Computed values

Q: What does r²SCAN+rVV10 with HSE06 band edges give for 3C-Ag (111) on orthorhombic BaSiN2 (010) (remark: this method failed a lab check: a barrier's change between two metals on one substrate)?
A: The n-SBH is 3.69 eV and the p-SBH is 0.452 eV.